Formula & Symmetry & Case & Functional & Remark & Result \\
\hline
carbon-doped oxide (SiCOH) with one CH3 for every three Si (amorphous Si₃₀C₁₀O₅₅H₃₀ model) & - & one Xe atom, bottleneck of one cell, d(center–nearest atom) = 1.46 Å in the unperturbed host, guest–host d_min = 2.86 Å for Xe···H & transition-state theory on r2SCAN+rVV10 & not checked against measurements; the glass is a bond-switching model; uncertain by an order of magnitude or more; a real film may be far more permeable & base-10 logarithm of the gas permeability of that cell in mol/(m·s·Pa) at 25 °C in the dilute limit -31.6; base-10 logarithm of the gas permeability of that cell in mol/(m·s·Pa) at 200 °C in the dilute limit -25.2; base-10 logarithm of the gas permeability of that cell in mol/(m·s·Pa) at 400 °C in the dilute limit -21.9 \\
ZrO₂ in the monoclinic P21/c phase with cation-site fractions of 3.12% Y and 3.12% Ga and a compensating O-site vacancy fraction of 1.56% & - & zero stress, one Zr₃₀YGaO₆₃ special quasirandom structure (SQS) & r2SCAN+rVV10 & - & average Bader charge of Y 2.24 e; average Bader charge of Zr 2.68 e; average Bader charge of Ga 1.99 e; average Bader charge of O -1.34 e \\
amorphous form of InGaZnO₄ & - & In atom (bonded to 5 O; 3.90 Å from the defect) at an O vacancy (charge +2; the missing O was bonded to 1 In, 1 Ga and 2 Zn; nearest metals Zn at 2.2 Å, Zn at 2.4 Å, In at 2.4 Å, Ga at 3.0 Å and In at 3.6 Å) & DFT (r2SCAN) & such values missed their lab check, which had only other elements; a learned potential made the glass; includes a lasting rearrangement of the glass & C_Q(¹¹⁵In) -156 MHz; asymmetry parameter of the nuclear quadrupole interaction 0.38 \\
gas-phase reaction CH3CH(OH)CH2NCH2 → CH3CHCHNCH2 + H2O & - & - & RPBE//PBE0-D3(BJ) & not checked against measurements & heat of reaction, ΔH, at 298 K 3.5 kJ/mol \\
monoclinic (P21/c) ZrO2 with Fe on 18.8% of the cation sites and compensating vacancies on 4.69% of the O sites & - & stress-free, one quasi-random Zr26Fe6O61 cell & r2SCAN+rVV10 & an electronic state is unsure & monoclinic angle 99.4 deg; average volume per cation 34.47 Å3; overall spin moment of the cell obtained from a parallel-spin initial guess 30 Bohr magnetons \\
gaseous Ga(allyl)⁺ & - & doublet, cation of: (allyl)gallium & ωB97X-D3(BJ) & - & shortest centre–ligand Ga–C bond distance 2.704 Å; longest center-to-ligand Ga–C distance 2.776 Å \\
wurtzite AlN & P6₃mc & As incorporated on the N sublattice, charge +3, spin 1/2, about C1 symmetry, nucleus: As with 1 N at 1.97 Å and 4 Al at 2.28 to 2.53 Å, part of the defect and with the most spin & DD-PBE0 on HSE06 geometries & the isotropic part lacks core polarization & Fermi contact hyperfine constant of ⁷⁵As -76.2 MHz; axial component T of the As-75 hyperfine tensor (A∥ = a_iso + 2T) 212 MHz \\
gaseous SiF3(OEt) & - & name: ethoxytrifluorosilane & ωB97M-V//ωB97X-D3(BJ) & not checked against measurements & vertical ionisation energy (VIE) 11.71 eV; adiabatic ionization energy (AIE) 10.75 eV \\